At the r2SCAN+rVV10 level, Hf(MeCp)2Me(OMe) adsorbed on bare W(110) (molecularly adsorbed at 0.67 per nm²) (remark: partly dissociated, with a bond stretched by over 18%; at best metastable, as a reacted form is lower in r2SCAN+rVV10) shows a shortest adsorbate–surface Hf–W distance of 3.07 Å, a shortest adsorbate–surface C–W distance of 2.26 Å, a shortest adsorbate–surface O–W distance of 2.14 Å, a shortest adsorbate–surface H–W distance of 1.98 Å, a largest change in d(Hf–C) from the free to the adsorbed molecule of 0.559 Å and a largest change in d(Hf–O) from the free to the adsorbed molecule of 0.128 Å.
At the r2SCAN+rVV10 level, HfCl4 adsorbed on bare tetragonal W2N(001), of the β-Mo2N type (coverage 0.68 per nm², intact) (remark: the surface is metastable, as it has a lower form) shows a shortest adsorbate–surface Hf–W distance of 2.89 Å, a shortest adsorbate–surface Cl–W distance of 2.52 Å and a largest change in d(Hf–Cl) from the free to the adsorbed molecule of 0.197 Å.